Simulation summary

Crystal, Symmetry, Case, Functional, Remark, Result, expt.
Si7C, P-43m, "neutral Si vacancy (next to 4 Si), 32-atom cell", DFT (PBE), -, mean radial shift ⟨Δr⟩ of the defect's first neighbours (negative if inward) -0.292 Å; maximum host-atom displacement 0.462 Å, -
tetragonal Li₂AgSn₂(0 0 1) surface, I4₁/amd, 5.0 Å thick, DFT (PBEsol), -, vacuum work function 3.42 eV, -
hexagonal CoCu(112̄0) surface, P6̄m2, 5.0 Å thick, DFT (PBE), -, average DOS within approximately ±0.2 eV of the Fermi level 1.048 states/eV per atom; spin polarisation in the vicinity of the Fermi level -67.70 %; maximum local spin moment 1.877 μ_B, -
BaPtSi3, I4mm, "neutral C interstitial, 25-atom cell, from the pure elements", r2SCAN meta-GGA, -, E_form 1.28 eV, -
trigonal AlScO₃, P3m1, "2D sheet, 2L", PBE+D3(BJ), -, energy of cleavage 1.45 J/m^2, -
AgCdSb3, I4mm, "sheet, 2 layers", DFT-LDA, -, average DOS within approximately ±0.2 eV of the Fermi level 0.433 states/eV per atom, -
AgAlTe2, I-42d, "In substituting for Al, 1 in 10", r2SCAN+D3(BJ)-ATM, doubtful: it includes the strain energy of another functional's geometry, substitution energy 0.29 eV, -
orthorhombic LiLaTi₂O₆, Pmm2, "substitutional Nb on the Ti site (Nb_Ti), substitution level 1/8", BLYP, doubtful: it includes the strain energy of another functional's geometry, substitution energy 1.69 eV, -
monoclinic P₂Se₃, P2₁/c, "2D sheet, 1L", DFT-LDA, -, E_vac − E_CBM 3.50 eV, -
monoclinic BiSbSeTe₂, C2/m, "2D sheet, 1L", HSE06@PBE, -, calculated energy band gap 1.10 eV, -
GeAs, -, 2D sheet, r2SCAN meta-GGA, -, cell length a 3.770 Å; unit-cell parameter b 21.91 Å; height difference Δz between the highest and lowest atoms 5.018 Å, -
rhombohedral AlB₃Sb₃As, R3m, -, DFT (PBEsol), -, heat of formation 0.37 eV per atom, -
B1 ScP, -, "substitutional Ge on the P site (Ge_P), substitution level 1/16", DFT (PBEsol), -, cell length a 5.265 Å; average bond length at the dopant site (6 nearest neighbors) 2.682 Å; atomic volume change ΔΩ/Ω_0 0.660 %, -
monoclinic Cd₂Mg₃Hg₅S₈TeSe, Pm, -, DFT (PBEsol), -, alloy formation enthalpy from the Pm parent compounds Cd₂Hg₈S₈TeSe and Cd₂Mg₈S₈TeSe 13.34 meV atom⁻¹, -
rhombohedral SnBiSbTe₄, R3m, -, DFT-LDA, -, lowest optical-branch frequency at the BZ center (negative for an imaginary mode) 35.86 cm⁻¹, -
Zr2TiN3, I4/mmm, "(110) surface, 9.0 Å film", r2SCAN meta-GGA, -, average DOS within approximately ±0.2 eV of the Fermi level 0.439 states/eV per atom, -
cubic Rb₂WCl₆, Fm3̄m, "neutral Cl vacancy defect (Vac_Cl), 36-atom cell, chemical potentials of the pure elements", PET-OMAD-S (machine-learned potential), -, E_form 3.21 eV, -
cubic CaSr₃(1 1 1) surface, Pm3̄m, 6.8 Å thick, PW91, doubtful, average DOS within approximately ±0.2 eV of the Fermi level 0.799 states/eV per atom, -
monoclinic CoNiSi₂(0 0 1) surface, P2₁, 13.3 Å thick, DFT-LDA, doubtful: it includes the strain energy of another functional's geometry, γ_surf 1.62 J/m^2, -
Pb2Sn2S3Se3, C2/m, -, rVV10, -, calculated energy band gap 0.00 eV, -
Te-I(101̄1) surface, -, 9.5 Å thick, DFT-LDA, -, vacuum work function 4.68 eV, "Te (P3121): work function = 4.7 eV (polycrystal, preferred literature value)"
monoclinic NaBiO₂, C2/c, -, DFT (PBE), -, heat of formation -1.38 eV per atom, -
triclinic Au₆CdZrSeS₅, P1, -, DFT (PBE), doubtful: it includes the strain energy of another functional's geometry, alloy formation enthalpy from the R3 parent compounds Au₆CdZrSe₆ and Au₆CdZrS₆ 5.623 meV atom⁻¹, -
rhombohedral CdSnO₃, R32, -, DFT (PBEsol), -, cell length a 5.567 Å; lattice constant c 14.39 Å, -
CdAs, -, "film with its surfaces parallel to the (010) planes, approximately 8 Å thick, with P on the outermost As sites", DFT (PBEsol), -, IP 4.75 eV, -
tetragonal AgCuIn₄(1 0 0) surface, I422, 13.8 Å thick, r2SCAN meta-GGA, -, vacuum work function 4.07 eV, -
tetragonal VNbO₄(1 1 0) surface, I4₁md, 4.7 Å thick, PBE+U, -, E_vac − E_CBM 4.70 eV, -
HfTi3Si4, Pm, "Ge substituting for Si (site 4 of 4), 25% Ge", PBE+rVV10L, -, average DOS within approximately ±0.4 eV of the Fermi level 0.399 states/eV per atom, -
SnGeS4, I41/a, "sheet, 3 layers", r2SCAN meta-GGA, -, E_vac − E_CBM 4.58 eV, -
tetragonal NbZrCN(1 1 0) surface, P4/mmm, 6.7 Å thick, PET-OMat-S (machine-learned potential), -, γ_surf 1.21 J/m^2, -
GeSi2O6, C2, "neutral Ge vacancy, 36-atom cell", DFT (PBE), -, mean radial shift ⟨Δr⟩ of the defect's first neighbours (negative if inward) 0.002 Å; maximum host-atom displacement 0.155 Å, -
GeS, -, 2D sheet, DFT-LDA, -, IP 4.67 eV, -